Relaxed structures from a DFT study of interstitial Cu at the As core of the 90° Shockley partial in AlAs (F-43m)

They can include metastable forms and reference structures, such as a clean host or a free molecule. Learned potentials proposed many of the starting structures, and made any amorphous part.

The defect in the dipole's cell (Al288As288Cu, charge -3), relaxed in r2SCAN:
577
Lattice="19.6482 -19.728 0.0167 22.0094 19.728 -0.0284 0 0 16.0645" pbc="T T T"
Al 22.727 -16.023 0.013
As 10.983 -10.288 0.011
As 20.341 -6.996 0.003
Al 22.663 -6.159 0
Al 8.617 -6.133 0.012
As 36.333 -3.811 0.031
As 8.529 -3.674 0.018
As 22.782 -3.702 0.002
Al 3.839 -2.866 0.009
Al 18.209 -2.881 0.002
Al 25.107 -2.86 0
As 18.563 -0.437 -0.003
Al 1.149 0.412 0.016
Al 7.945 0.407 0.038
Al 20.886 0.413 0.001
Al 27.672 0.423 0.014
Al 36.066 0.413 0.017
As 21.182 2.867 -0.003
As 28.16 2.864 0.005
Al 30.561 3.621 0
Al 23.518 3.699 0.007
Al 16.681 3.756 -0.006
As 30.621 6.112 0.004
As 16.751 6.197 -0.008
As 23.63 6.163 -0.005
Al 32.966 6.941 -0.008
Al 19.049 7.001 -0.012
Al 25.963 6.98 0.004
As 26 9.447 -0.008
As 19.071 9.451 -0.016
Al 14.466 10.219 -0.014
Al 21.374 10.278 -0.015
Al 28.329 10.268 -0.004
As 14.453 12.654 -0.011
As 21.341 12.733 -0.019
As 28.308 12.737 -0.014
Al 16.744 13.478 -0.008
Al 23.646 13.562 -0.019
As 23.545 16.018 -0.023
As 3.483 -0.417 0.078
Al 13.962 0.619 0.254
Al 11.644 0.615 1.365
Al 12.194 -6.076 1.948
As 12.26 -3.589 1.858
As 28.753 -0.476 1.939
As 31.912 2.753 1.929
As 10.959 2.942 1.921
As 16.974 -16.853 2.012
Al 19.286 -16.025 2.019
As 19.175 -13.563 2.014
As 26.069 -13.509 1.987
Al 14.497 -12.762 2.016
Al 21.485 -12.737 2.013
As 14.485 -10.28 2.008
As 21.456 -10.278 2.009
As 28.348 -10.246 1.988
Al 16.819 -9.453 2.014
Al 30.661 -9.464 1.995
Al 9.827 -9.418 2.024
Al 23.763 -9.438 2.008
As 16.86 -6.984 2.019
As 23.797 -6.986 2.006
As 30.66 -7.027 2.002
As 9.845 -6.92 2.017
Al 19.199 -6.165 2.015
Al 26.109 -6.158 2
Al 32.964 -6.24 2.007
As 32.944 -3.804 2.023
As 5.052 -3.672 2.026
As 19.327 -3.704 2.022
As 26.211 -3.711 1.998
Al 21.671 -2.865 2.018
Al 28.529 -2.89 2.01
Al 35.203 -2.936 2.024
Al 14.7 -2.828 1.984
As 21.967 -0.413 2.032
Al 32.827 0.212 1.972
Al 17.527 0.399 2.032
Al 24.318 0.419 2.04
Al 39.41 0.425 1.987
As 4.229 2.875 2.002
As 17.756 2.86 2.001
As 24.669 2.873 2.016
Al 34.298 3.611 2.003
Al 20.06 3.697 2.008
Al 27.047 3.668 2.04
Al 6.489 3.769 1.963
Al 13.226 3.803 1.966
As 27.127 6.146 2.013
As 34.176 6.099 1.99
As 13.29 6.24 1.993
As 20.173 6.158 1.997
Al 29.479 6.938 2.028
Al 8.717 7.041 1.951
Al 15.601 6.992 1.997
Al 22.485 6.992 2.001
As 15.617 9.433 1.997
As 29.514 9.433 2.004
As 22.526 9.455 1.995
Al 17.917 10.245 1.997
Al 24.842 10.286 1.997
As 17.895 12.69 2.002
As 24.823 12.751 1.993
Al 20.179 13.545 1.99
Al 27.142 13.59 1.995
As 20.081 16 1.989
Al 22.361 16.844 1.985
As 22.071 19.301 1.994
Al 7.372 -2.791 2.059
As 35.149 -0.465 2.053
As 15.254 -0.43 2.06
Al 4.672 0.43 2.062
As 7.05 -0.34 2.182
Cu 30.534 0.868 2.573
As 11.784 -0.392 3.673
Al 11.204 -2.767 3.926
Al 9.858 3.801 3.95
As 20.444 -16.852 4.035
Al 22.743 -16.021 4.033
As 15.7 -13.556 4.026
As 22.636 -13.561 4.022
Al 18.019 -12.737 4.026
Al 24.933 -12.724 4.013
As 10.991 -10.297 4.022
As 17.991 -10.275 4.02
As 24.899 -10.271 4.013
Al 20.311 -9.451 4.019
Al 27.203 -9.451 4.002
Al 13.315 -9.421 4.011
As 20.353 -6.993 4.017
As 27.211 -7.012 4.009
As 13.338 -6.927 3.99
Al 22.672 -6.153 4.016
Al 29.517 -6.221 4.011
Al 15.697 -6.135 4.026
Al 8.69 -6.016 4.027
As 29.526 -3.803 4.03
As 36.335 -3.761 4.023
As 15.795 -3.667 4.037
As 22.801 -3.7 4.016
As 8.723 -3.498 4.038
Al 3.817 -2.871 4.026
Al 18.178 -2.865 4.027
Al 25.13 -2.861 4.021
Al 31.784 -2.945 4.007
As 31.708 -0.536 4.05
As 3.482 -0.417 4.026
As 25.449 -0.42 4.032
As 38.404 -0.416 4.035
Al 1.163 0.423 4.023
Al 14.079 0.388 4.035
Al 36.109 0.445 4.045
As 28.249 2.779 4.013
As 14.312 2.864 3.959
As 21.188 2.869 4.015
As 35.518 2.864 4.026
As 7.558 3.023 4
Al 30.701 3.469 4.027
Al 16.613 3.681 3.998
Al 23.522 3.705 4.015
Al 37.831 3.71 4.009
As 30.666 6.013 4.004
As 16.719 6.139 3.999
As 9.856 6.248 3.954
As 23.638 6.173 4.006
Al 32.985 6.928 4.001
Al 12.154 7.041 3.994
Al 19.024 6.965 4.004
Al 25.97 7 4.006
As 19.062 9.419 4.001
As 12.154 9.478 3.996
As 26.022 9.474 4.001
Al 14.468 10.247 3.998
Al 21.361 10.265 4.001
Al 28.355 10.313 3.998
As 14.457 12.684 3.998
As 21.334 12.723 3.999
As 28.368 12.803 3.996
Al 16.743 13.519 4.001
Al 23.636 13.557 3.999
As 23.529 16.014 3.999
Al 18.943 16.845 4.002
As 18.532 -0.42 4.09
Al 27.857 0.288 4.09
Al 20.865 0.415 4.051
Al 8.054 0.626 4.276
Al 10.371 0.613 5.383
As 10.975 2.949 5.935
As 19.177 -13.563 6.04
As 26.063 -13.512 6.038
Al 14.51 -12.743 6.033
Al 21.486 -12.739 6.035
As 14.493 -10.267 6.017
As 21.455 -10.278 6.029
As 28.346 -10.254 6.01
Al 16.826 -9.452 6.027
Al 30.655 -9.461 6.022
Al 9.827 -9.42 6.024
Al 23.762 -9.439 6.019
As 16.87 -6.988 6.021
As 23.795 -6.987 6.025
As 30.655 -7.027 6.022
As 9.844 -6.923 6.03
Al 19.206 -6.168 6.025
Al 26.108 -6.161 6.021
Al 32.957 -6.237 6.017
Al 12.191 -6.076 6.019
As 32.932 -3.803 5.998
As 5.027 -3.701 6.025
As 19.336 -3.712 6.022
As 26.208 -3.72 6.031
As 12.249 -3.586 6.02
Al 21.678 -2.871 6.023
Al 35.177 -2.909 6.005
Al 7.335 -2.808 6.03
Al 28.503 -2.827 6.037
As 21.999 -0.424 6.031
As 35.014 -0.445 5.967
Al 24.328 0.417 6.018
As 4.213 2.879 6.037
As 17.727 2.856 6.013
As 24.677 2.873 6.009
Al 13.261 3.74 5.974
Al 20.044 3.686 6.014
Al 27.055 3.67 5.993
Al 34.281 3.664 6.038
Al 6.483 3.766 6.035
As 20.165 6.149 6.012
As 27.129 6.149 5.999
As 34.195 6.14 6.012
As 13.285 6.194 5.989
Al 29.482 6.939 5.981
Al 8.716 7.03 5.975
Al 15.592 6.979 6.002
Al 22.479 6.986 6.009
As 15.613 9.423 5.998
As 22.521 9.448 6.007
As 29.514 9.434 5.994
Al 17.915 10.242 6.003
Al 24.837 10.277 6.005
As 17.896 12.688 5.998
As 24.813 12.738 6.005
Al 20.18 13.547 6.009
Al 27.13 13.571 5.998
As 20.087 16.003 6.012
Al 22.369 16.85 6.016
As 22.119 19.312 6.035
As 16.981 -16.854 6.064
Al 19.29 -16.027 6.055
Al 14.659 -2.804 6.064
As 29.037 -0.479 6.079
As 6.765 -0.408 6.107
Al 32.669 0.341 6.084
Al 4.492 0.417 6.079
Al 17.348 0.41 6.081
Al 39.442 0.427 6.064
As 31.967 2.758 6.063
As 14.965 -0.355 6.188
As 10.232 -0.408 7.676
Al 10.844 -2.79 7.934
Al 27.758 0.356 7.925
As 22.631 -13.561 8.047
Al 18.001 -12.747 8.049
Al 24.919 -12.691 8.033
As 10.983 -10.281 8.039
As 17.979 -10.281 8.042
As 24.898 -10.244 8.031
Al 13.32 -9.451 8.03
Al 20.302 -9.456 8.038
Al 27.209 -9.435 8.018
As 13.367 -6.972 8.007
As 20.343 -6.995 8.039
As 27.233 -6.991 8.027
Al 15.717 -6.163 8.033
Al 22.665 -6.159 8.034
Al 29.544 -6.194 8.034
Al 8.617 -6.133 8.04
As 29.593 -3.754 8.03
As 36.322 -3.801 7.987
As 8.529 -3.674 8.048
As 15.847 -3.704 8.028
As 22.784 -3.702 8.041
Al 18.209 -2.881 8.035
Al 25.11 -2.859 8.026
As 18.56 -0.436 8.028
As 25.395 -0.411 8.038
Al 20.881 0.413 8.024
Al 36.029 0.415 7.962
As 28.181 2.829 8.001
As 7.628 2.885 8.012
As 21.182 2.867 8.021
As 14.393 3.017 8.009
Al 30.583 3.598 7.983
Al 23.518 3.7 8.01
Al 9.879 3.782 7.95
Al 16.679 3.756 8.021
As 30.631 6.097 7.993
As 9.852 6.226 7.978
As 16.75 6.196 8.013
As 23.63 6.164 8.015
Al 32.969 6.95 8.008
Al 12.157 7.007 8
Al 19.048 7.001 8.019
Al 25.964 6.98 8.004
As 12.152 9.447 8.006
As 26.001 9.447 8.01
As 19.072 9.45 8.016
Al 14.464 10.222 8.004
Al 21.373 10.278 8.016
Al 28.33 10.268 8.002
As 14.449 12.657 8.001
As 21.342 12.733 8.018
As 28.308 12.737 8.007
Al 16.738 13.487 7.999
Al 23.646 13.563 8.017
As 23.546 16.019 8.023
Al 18.92 16.829 8.018
As 20.432 -16.86 8.075
Al 22.727 -16.024 8.062
As 15.679 -13.571 8.05
Al 31.912 -3.036 8.073
Al 3.839 -2.866 8.051
As 3.484 -0.417 8.134
As 38.332 -0.437 8.06
Al 1.149 0.413 8.112
Al 7.945 0.408 8.07
As 35.473 2.843 8.059
Al 37.796 3.688 8.054
Al 13.96 0.619 8.283
As 32.464 -0.642 8.379
Al 11.643 0.612 9.395
As 34.68 -0.636 9.697
As 12.259 -3.587 9.89
As 26.067 -13.515 10.023
As 14.469 -10.309 10.047
As 21.449 -10.285 10.046
As 28.337 -10.258 10.024
Al 30.649 -9.491 10.033
Al 23.759 -9.438 10.043
As 30.641 -7.061 10.039
As 23.8 -6.983 10.041
As 9.845 -6.917 10.047
Al 19.192 -6.174 10.049
Al 26.115 -6.151 10.034
Al 12.194 -6.074 9.982
As 26.22 -3.697 10.035
Al 35.172 -3.044 9.992
Al 21.665 -2.867 10.048
Al 28.54 -2.879 10.035
Al 14.698 -2.827 10.017
As 28.775 -0.422 10.006
Al 24.297 0.43 10.037
As 31.68 2.813 10.033
As 4.236 2.87 10.042
As 10.96 2.938 9.952
As 17.756 2.863 10.029
As 24.65 2.882 10.026
Al 34.108 3.568 10.028
Al 20.062 3.699 10.034
Al 27.017 3.689 9.998
Al 6.492 3.765 9.998
Al 13.227 3.799 9.996
As 34.12 6.072 10.017
As 13.291 6.235 10.023
As 20.174 6.16 10.028
As 27.118 6.162 10.017
Al 8.714 7.031 9.987
Al 15.604 6.983 10.021
Al 22.488 6.991 10.025
Al 29.464 6.968 10.002
As 15.619 9.42 10.012
As 22.527 9.453 10.024
As 29.508 9.454 10.013
Al 17.913 10.251 10.024
Al 24.846 10.281 10.022
As 17.883 12.699 10.02
As 24.825 12.745 10.024
Al 20.171 13.546 10.023
Al 27.145 13.583 10.024
As 20.066 15.994 10.029
Al 22.344 16.844 10.027
As 16.946 -16.91 10.085
Al 19.253 -16.048 10.081
As 19.155 -13.584 10.059
Al 14.453 -12.802 10.056
Al 21.468 -12.747 10.053
Al 16.803 -9.472 10.051
Al 9.826 -9.414 10.05
As 16.853 -6.998 10.054
Al 32.958 -6.346 10.053
As 32.943 -3.94 10.07
As 5.056 -3.679 10.06
As 19.322 -3.71 10.057
Al 7.375 -2.795 10.092
As 15.251 -0.429 10.091
As 21.955 -0.414 10.057
Al 4.684 0.426 10.105
Al 17.523 0.402 10.061
Al 31.083 0.398 10.073
As 22.002 19.292 10.056
As 7.059 -0.343 10.217
Al 39.281 0.342 10.169
As 11.786 -0.393 11.706
Al 24.932 -12.72 12.046
As 24.904 -10.263 12.046
Al 13.308 -9.427 12.043
Al 27.209 -9.437 12.035
As 27.23 -6.988 12.042
As 13.335 -6.931 12.023
Al 22.663 -6.162 12.047
Al 29.543 -6.197 12.044
As 36.324 -3.765 12.036
As 22.796 -3.704 12.048
As 29.599 -3.745 12.05
Al 31.902 -2.966 12.043
Al 25.123 -2.858 12.044
Al 11.204 -2.767 11.96
As 25.405 -0.404 12.044
Al 34.433 0.302 12.034
Al 27.743 0.429 12.037
As 35.234 2.686 12.04
As 14.315 2.864 11.991
As 21.186 2.872 12.044
As 28.134 2.878 12.037
As 7.564 3.017 12.032
Al 37.672 3.522 12.039
Al 16.617 3.682 12.03
Al 23.518 3.713 12.038
Al 30.511 3.678 12.031
Al 9.862 3.793 11.983
As 16.72 6.14 12.031
As 30.605 6.149 12.033
As 9.856 6.238 11.987
As 23.639 6.177 12.035
Al 32.96 6.94 12.031
Al 12.154 7.023 12.027
Al 19.025 6.969 12.035
Al 25.971 7.001 12.029
As 19.057 9.425 12.031
As 12.153 9.455 12.029
As 26.022 9.474 12.03
Al 14.478 10.188 12.029
Al 21.362 10.261 12.032
Al 28.355 10.311 12.027
As 14.474 12.606 12.027
As 21.33 12.717 12.029
As 28.369 12.8 12.028
Al 16.731 13.512 12.027
Al 23.635 13.549 12.03
As 23.526 16.003 12.029
Al 18.927 16.902 12.029
As 20.452 -16.867 12.067
Al 22.744 -16.022 12.065
As 15.605 -13.695 12.058
As 22.635 -13.562 12.055
Al 17.942 -12.812 12.059
As 10.982 -10.29 12.056
As 17.955 -10.332 12.053
Al 20.282 -9.481 12.052
As 20.341 -7.015 12.05
Al 15.693 -6.14 12.058
Al 8.691 -6.019 12.06
As 15.791 -3.671 12.069
As 8.725 -3.501 12.071
Al 3.814 -2.88 12.057
Al 18.173 -2.866 12.058
As 32.082 -0.499 12.054
As 37.983 -0.463 12.061
As 3.479 -0.427 12.056
As 18.524 -0.419 12.119
Al 1.153 0.401 12.05
Al 14.08 0.389 12.068
Al 20.853 0.419 12.075
Al 8.064 0.621 12.309
Al 10.377 0.611 13.42
Al 39.324 0.342 13.927
As 14.468 -10.313 14.044
As 28.337 -10.264 14.04
Al 30.646 -9.486 14.049
Al 23.759 -9.437 14.049
As 16.859 -7.01 14.05
Al 32.96 -6.351 14.036
As 32.953 -3.946 14.009
Al 24.294 0.436 14.044
Al 31.096 0.402 14.04
As 31.676 2.818 14.038
As 10.979 2.947 13.97
As 17.731 2.859 14.048
Al 34.105 3.569 14.047
Al 13.265 3.736 14.01
Al 20.049 3.687 14.05
As 34.119 6.071 14.047
As 13.288 6.189 14.025
As 20.167 6.151 14.045
As 27.114 6.175 14.048
Al 8.713 7.022 14.005
Al 15.596 6.969 14.042
Al 22.483 6.983 14.046
As 15.617 9.41 14.046
As 22.522 9.445 14.041
As 29.505 9.461 14.045
Al 17.912 10.247 14.038
Al 24.84 10.27 14.042
As 17.885 12.696 14.034
As 24.814 12.731 14.037
Al 20.174 13.545 14.037
Al 27.132 13.563 14.033
As 20.073 15.995 14.027
Al 22.354 16.846 14.035
As 22.057 19.301 14.029
As 16.948 -16.913 14.054
Al 19.256 -16.051 14.058
As 19.156 -13.585 14.061
As 26.062 -13.517 14.067
Al 14.452 -12.804 14.055
Al 21.47 -12.748 14.059
As 21.449 -10.285 14.058
Al 16.804 -9.48 14.055
Al 9.826 -9.417 14.064
As 30.641 -7.056 14.05
As 23.799 -6.981 14.055
As 9.844 -6.921 14.065
Al 19.196 -6.18 14.054
Al 12.19 -6.075 14.051
Al 26.115 -6.15 14.051
As 5.029 -3.709 14.055
As 19.329 -3.72 14.051
As 26.219 -3.694 14.057
As 12.249 -3.585 14.053
Al 35.186 -3.059 14.087
Al 21.669 -2.875 14.053
Al 28.537 -2.874 14.059
Al 7.337 -2.813 14.062
Al 14.658 -2.803 14.097
As 6.772 -0.412 14.135
As 21.979 -0.424 14.056
As 28.779 -0.416 14.079
Al 4.502 0.413 14.098
Al 17.349 0.412 14.116
As 4.221 2.875 14.062
As 24.648 2.886 14.053
Al 27.005 3.708 14.062
Al 6.488 3.763 14.064
Al 29.459 6.978 14.056
As 14.966 -0.353 14.222
As 34.712 -0.65 14.363
As 32.522 -0.642 15.706
As 10.233 -0.407 15.712
Al 27.212 -9.431 16.048
As 13.366 -6.975 16.035
Al 31.942 -3.034 16.006
Al 10.844 -2.791 15.968
As 38.361 -0.44 16.025
As 35.466 2.83 16.019
As 7.628 2.884 16.044
As 14.396 3.017 16.045
Al 37.794 3.684 16.026
Al 9.88 3.782 15.983
As 9.852 6.226 16.009
Al 12.157 7.006 16.033
As 12.153 9.447 16.037
Al 18.929 16.824 16.038
As 20.431 -16.861 16.073
As 15.675 -13.576 16.065
As 22.632 -13.56 16.068
Al 17.999 -12.75 16.07
Al 24.92 -12.689 16.06
As 17.977 -10.283 16.068
As 24.901 -10.241 16.059
Al 13.319 -9.454 16.055
Al 20.3 -9.457 16.067
As 27.237 -6.983 16.056
Al 15.716 -6.164 16.06
Al 29.551 -6.189 16.056
As 15.847 -3.705 16.058
As 29.616 -3.741 16.058
As 25.348 -0.407 16.056
